CoFePt₂ [P4/mmm]; PBEsol+DMFT; highest long-lived on-site d-electron moment in the paramagnetic (PM) phase 2.684 μ_B; instantaneous d-shell moment (maximum over sites) 2.888 μ_B
Hf2NiAl3 [R-3m]; HSE06; density of states within about 0.2 eV of the Fermi energy 0.520 states/eV per atom
ScZrN2 [P4/mmm], -0.5% uniaxial strain along [110]; PBEsol; density of states within about 0.2 eV of the Fermi energy 0.217 states/eV per atom; mean Fermi speed 8.864 10⁵ m/s; strain energy per atom 0.446 meV atom⁻¹; uniaxial stress σ (positive in tension) -2.497 GPa
dimanganese phosphide (Mn₂P) [I4/mcm], +2.4% shear strain between [001] and [110]; PBEsol; density of states within about 0.2 eV of the Fermi energy 1.198 states/eV per atom; strain energy per atom 1.957 meV atom⁻¹; τ_shear 2.446 GPa
Al₃MoSc₄ [I4/mmm]; r2SCAN; mean atomic volume 19.1 A^3/atom
Hg₄SSe₂Te [P4̄m2]; PBEsol; shear modulus (VRH average) 14.15 GPa; Hill-averaged Young's modulus 38.83 GPa; stiffness matrix element C11 76.28 GPa; stiffness matrix element C12 31.79 GPa; stiffness matrix element C13 45.02 GPa; stiffness matrix element C33 58.94 GPa
AlBGa₃Sb₅ [Imm2]; PBEsol; θ_D from elastic constants 273.6 K
Ba₃O₇Sn₂ [Cmmm], +2% biaxial strain in the (001) plane; r2SCAN; ε_s 23.6
CdMgO₂ [I4̄2d]; r2SCAN; hole effective mass (harmonic mean over directions) 1.021 mₑ
C₂Cr₂MoNb [P4mm]; r2SCAN; density of states within about 0.4 eV of the Fermi energy 0.633 states/eV per atom
Nb2V2CN3 [P3m1]; r²SCAN+SOC; density of states within about 0.2 eV of the Fermi energy 0.507 states/eV per atom
CuHfInPt [F4̄3m]; r2SCAN; formation energy from the elements -0.62 eV atom⁻¹